formula; system; theory; remark; result
clean monoclinic WO3(001); ordered monolayer of the thiol C11H22S (R-SH → RS* + H*, R = undec-10-enyl, H* on a surface anion), molecules packed at 3.69 per nm², 2 to a cell; optB88-vdW on rev-vdW-DF2 geometries; "not checked against measurements; protons moved, so the layer isn't quite the equation's product"; ΔE_rxn per molecule (vs uncoated surface + gas, negative if favourable) -2.15 eV
(110) face of bare tungsten; ordered monolayer of the sulfonic acid C4H10O3S (R-SO3H → RSO3* + ½ H2, R = butyl), molecules packed at 4.72 per nm², 1 to a cell; BEEF-vdW on rev-vdW-DF2 geometries; not checked against measurements; "ΔE_rxn per molecule (vs uncoated surface + gas, negative if favourable) -2.25 eV; work function Φ of the uncoated substrate 5.07 eV"
clean monoclinic HfO2(001); ordered monolayer of the thiol C10H5F17S (R-SH → RS* + H*, R = 1H,1H,2H,2H-perfluorodecyl, H* on a surface anion), molecules packed at 1.9 per nm², 1 to a cell; rev-vdW-DF2; not checked against measurements; "ΔE_rxn per molecule (vs uncoated surface + gas, negative if favourable) -2.40 eV; monolayer formation energy per unit area from the uncoated surface and the gas (negative if favourable) -4.6 eV/nm²"
(0001) face of bare cobalt; ordered monolayer of the sulfonic acid C4H10O3S (R-SO3H → RSO3* + ½ H2, R = butyl), molecules packed at 3.81 per nm², 1 to a cell; r²SCAN+rVV10 on rev-vdW-DF2 geometries; not checked against measurements; "ΔE_rxn per molecule (vs uncoated surface + gas, negative if favourable) -1.65 eV; work function Φ of the uncoated substrate 5.11 eV"
(111) face of bare copper; ordered monolayer of the phosphonic acid C6H6F9O3P (R-PO(OH)2 → RPO3H* + ½ H2, R = 1H,1H,2H,2H-perfluorohexyl), molecules packed at 3.04 per nm², 1 to a cell; r²SCAN+rVV10 on rev-vdW-DF2 geometries; not checked against measurements; "ΔE_rxn per molecule (vs uncoated surface + gas, negative if favourable) -2.01 eV; work function Φ of the uncoated substrate 4.94 eV"
(110) face of bare molybdenum; ordered monolayer of the carboxylic acid C12H24O3 (R-COOH → RCOO* + ½ H2, R = 11-hydroxyundecyl), molecules packed at 4.09 per nm², 2 to a cell; optB88-vdW on rev-vdW-DF2 geometries; "not checked against measurements; a carboxylate has bent over, and binds through its carbon too"; ΔE_rxn per molecule (vs uncoated surface + gas, negative if favourable) -3.66 eV
Al2O3(0001) (α phase, clean surface); ordered monolayer of the carboxylic acid C7H6O2 (R-COOH → RCOO* + H*, R = phenyl, H* on a surface anion), molecules packed at 3.41 per nm², 2 to a cell; rev-vdW-DF2; not checked against measurements; "ΔE_rxn per molecule (vs uncoated surface + gas, negative if favourable) -2.65 eV; monolayer formation energy per unit area from the uncoated surface and the gas (negative if favourable) -9.0 eV/nm²"
bare (111)-oriented Cu2O surface; ordered monolayer of the thiol C2H6S (R-SH → RS* + H*, R = ethyl, H* on a surface anion), molecules packed at 3.23 per nm², 1 to a cell; rev-vdW-DF2; "not checked against measurements; a non-stoichiometric surface may be more stable; includes a rearrangement of the surface"; "ΔE_rxn per molecule (vs uncoated surface + gas, negative if favourable) -1.82 eV; monolayer formation energy per unit area from the uncoated surface and the gas (negative if favourable) -5.9 eV/nm²"
bare (100)-oriented TiN surface; ordered monolayer of the amine C6H7N (R-NH2 → RNH2*, R = phenyl), molecules packed at 4.48 per nm², 2 to a cell; optB88-vdW on rev-vdW-DF2 geometries; not checked against measurements; ΔE_rxn per molecule (vs uncoated surface + gas, negative if favourable) -1.21 eV
α-quartz SiO2(0001) with 9.7 geminal silanols per nm²; ordered monolayer of the aminosilane C16H37NSi (O-H* + R-SiMe2(NMe2) → O-SiMe2R* + HNMe2, R = dodecyl), 1.95 molecules per nm², 2 per cell; r²SCAN+rVV10 on rev-vdW-DF2 geometries; not checked against measurements; ΔE_rxn per molecule (vs uncoated surface + gas, negative if favourable) -1.37 eV
clean TiO2 anatase (101); ordered monolayer of the carboxylic acid C3H6O2 (R-COOH → RCOO* + H*, R = ethyl, H* on a surface anion), molecules packed at 2.58 per nm², 1 to a cell; rev-vdW-DF2; not checked against measurements; "ΔE_rxn per molecule (vs uncoated surface + gas, negative if favourable) -1.38 eV; monolayer formation energy per unit area from the uncoated surface and the gas (negative if favourable) -3.6 eV/nm²"
(111) face of bare gold; ordered monolayer of the carboxylic acid C5H10O2 (R-COOH → RCOO* + ½ H2, R = butyl), molecules packed at 3.92 per nm², 2 to a cell; r²SCAN+rVV10 on rev-vdW-DF2 geometries; "not checked against measurements; without the herringbone reconstruction"; "ΔE_rxn per molecule (vs uncoated surface + gas, negative if favourable) -0.13 eV; work function Φ of the uncoated substrate 5.30 eV"
bare rutile SnO2(110); ordered monolayer of the thiol C4H10S (R-SH → RS* + H*, R = butyl, H* on a surface anion), molecules packed at 4.66 per nm², 2 to a cell; rev-vdW-DF2; "not checked against measurements; sensitive to the slab's thickness; the slab's gap closes, so charge may pass between its sides"; "ΔE_rxn per molecule (vs uncoated surface + gas, negative if favourable) -1.57 eV; monolayer formation energy per unit area from the uncoated surface and the gas (negative if favourable) -7.3 eV/nm²"
bare Ru(0001); ordered monolayer of the carboxylic acid C9H18O2 (R-COOH → RCOO* + ½ H2, R = octyl), 5.29 molecules per nm², 1 per cell; BEEF-vdW on rev-vdW-DF2 geometries; not checked against measurements; "ΔE_rxn per molecule (vs uncoated surface + gas, negative if favourable) -1.42 eV; work function Φ of the uncoated substrate 5.23 eV"
bare (10-10)-oriented GaN surface; ordered monolayer of the thiol C8H18S (R-SH → RS* + H*, R = octyl, H* on a surface anion), molecules packed at 4.06 per nm², 2 to a cell; BEEF-vdW on rev-vdW-DF2 geometries; not checked against measurements; ΔE_rxn per molecule (vs uncoated surface + gas, negative if favourable) -2.92 eV
H/Ge(100)-(2×1) (1 H on each dimer atom); ordered monolayer of the alkene C4H8 (Ge-H* + R-CH=CH2 → Ge-CH2CH2R*, R = ethyl), molecules packed at 3.13 per nm², 1 to a cell; rev-vdW-DF2; not checked against measurements; "ΔE_rxn per molecule (vs uncoated surface + gas, negative if favourable) -1.47 eV; monolayer formation energy per unit area from the uncoated surface and the gas (negative if favourable) -4.6 eV/nm²"
(0001) face of beta-Si3N4 covered with 6.0 OH and 6.0 NH per nm²; ordered monolayer of the silanetriol C11H26O4Si (O-H* + R-Si(OH)3 → O-Si(OH)2R* + H2O, R = 11-hydroxyundecyl), molecules packed at 2 per nm², 1 to a cell; BEEF-vdW on rev-vdW-DF2 geometries; "not checked against measurements; the silanes aren't cross-linked"; ΔE_rxn per molecule (vs uncoated surface + gas, negative if favourable) -1.38 eV
clean monoclinic ZrO2(-111); ordered monolayer of the carboxylic acid C13H26O2 (R-COOH → RCOO* + H*, R = dodecyl, H* on a surface anion), molecules packed at 2.25 per nm², 1 to a cell; r²SCAN+rVV10 on rev-vdW-DF2 geometries; not checked against measurements; ΔE_rxn per molecule (vs uncoated surface + gas, negative if favourable) -3.52 eV